Computed values

According to hybrid DFT (HSE06), AcAgOTe (#129) has a formation energy per atom of -2.06 eV atom⁻¹.

According to TPSS, Ti₂TaSb (titanium tantalum antimonide) (#123) has a formation energy per atom of -0.36 eV atom⁻¹.

According to DFT (r2SCAN), Ag4Pt2GaGe (P-6m2) has a formation energy per atom of -0.14 eV atom⁻¹.

According to r2SCAN+rVV10, MoPt₃ intermetallic (#139) has a formation energy per atom of -0.29 eV atom⁻¹.

According to vdW-DF3-opt2, Zr8As3P (I4mm) (remark: doubtful: it includes the strain energy of another functional's geometry) has a formation energy per atom of -0.95 eV atom⁻¹.

According to DFT-PBEsol, CrW₃Cu₄Al₄ intermetallic (#107) has a formation energy per atom of -0.09 eV atom⁻¹.

At the DFT-PBEsol level, MnPt₂Ga intermetallic (#123) (remark: not the ground state) shows a formation energy per atom of -0.49 eV atom⁻¹.

At the DFT (LDA) level, HfV2S4Se2 (P-3m1) (remark: doubtful) shows a formation energy per atom of -1.10 eV atom⁻¹.

According to AM05, PbSiO₄ (#17) (remark: doubtful: it includes the strain energy of another functional's geometry) has a formation energy per atom of -1.62 eV atom⁻¹.

At the revTPSS level, Ga₅AlAs₄N₂ (#156) (remark: doubtful: it includes the strain energy of another functional's geometry) shows a formation energy per atom of -0.14 eV atom⁻¹.

At the hybrid DFT (HSE06) level, CuAgZnSiSe₄ (#82) shows a formation energy per atom of -0.50 eV atom⁻¹.

At the DFT-PBEsol level, Ba₂Ag₆SnPb intermetallic (#38) shows a formation energy per atom of -0.23 eV atom⁻¹.

At the hybrid DFT (HSE06) level, Sc₂AsSe (#123) shows a formation energy per atom of -1.74 eV atom⁻¹.

At the hybrid DFT (HSE06) level, CaCu₄As₂ (calcium copper arsenide) (#166) shows a formation energy per atom of -0.47 eV atom⁻¹.

According to SCAN, PbCd₄Te₂Se₃ (#8) (remark: doubtful: it includes the strain energy of another functional's geometry) has a formation energy per atom of -0.53 eV atom⁻¹.

According to r2SCAN+SOC, In2Ga3BSb6 (Pmm2) has a formation energy per atom of -0.03 eV atom⁻¹.

At the optB86b-vdW level, In₃AlPN₃ (#156) (remark: doubtful: it includes the strain energy of another functional's geometry) shows a formation energy per atom of -0.22 eV atom⁻¹.

At the MS-PBEl level, HfGeTe (#129) shows a formation energy per atom of -0.71 eV atom⁻¹.

At the DFT (LDA) level, Hf2TaSe4Te2 (P3m1) (remark: doubtful: it includes the strain energy of another functional's geometry) shows a formation energy per atom of -0.95 eV atom⁻¹.

At the hybrid DFT (HSE06) level, Nb3MoRu2 (Cmmm) shows a formation energy per atom of -0.38 eV atom⁻¹.

According to vdW-DF-cx, W₂Re intermetallic (#65) (remark: doubtful: it includes the strain energy of another functional's geometry) has a formation energy per atom of 0.06 eV atom⁻¹.

At the MACE-MPA-0 (machine-learned potential) level, Mg₃SSe₂ (#156) shows a formation energy per atom of -1.31 eV atom⁻¹.

At the hybrid DFT (HSE06) level, V₃Ta₂NbC₆ (vanadium tantalum niobium carbide) (#99) shows a formation energy per atom of -0.59 eV atom⁻¹.

At the PET-OMAD-S (machine-learned potential) level, Mg₂CdTe₃ (magnesium cadmium telluride) (#36) shows a formation energy per atom of -0.67 eV atom⁻¹.

At the hybrid DFT (HSE06) level, RhPt₅ intermetallic (#12) shows a formation energy per atom of -0.01 eV atom⁻¹.

At the WC level, HgZnTe₂ (mercury zinc telluride) (#115) (remark: doubtful: it includes the strain energy of another functional's geometry) shows a formation energy per atom of -0.26 eV atom⁻¹.

According to DFT (LDA), TiRh2Li (P4/mmm) has a formation energy per atom of -0.64 eV atom⁻¹.

According to hybrid DFT (HSE06), Hf₂ZrMoN₄ (hafnium zirconium molybdenum nitride) (#47) has a formation energy per atom of -1.38 eV atom⁻¹.

At the hybrid DFT (HSE06) level, CaMgAgGa intermetallic (#216) (remark: doubtful: it includes the strain energy of another functional's geometry) shows a formation energy per atom of -0.27 eV atom⁻¹.

At the r2SCAN+D3(BJ) level, Na3Ag2F4Br (Cm) shows a formation energy per atom of -1.99 eV atom⁻¹.

According to DFT-PBEsol, NaAgCdSiO₄ (#82) has a formation energy per atom of -1.67 eV atom⁻¹.

At the vdW-DF3-opt2 level, SrH2S2 (P-3m1) shows a formation energy per atom of -1.02 eV atom⁻¹.